DFT results

Formula & System & Functional & Polycrystalline shear wave velocity [km/s] & θ$_{D}$ from the mean sound velocity [K] \\
\hline
B4 magnesium sulfide & started as wurtzite & DFT (r2SCAN) & 3.195 & 378.1 \\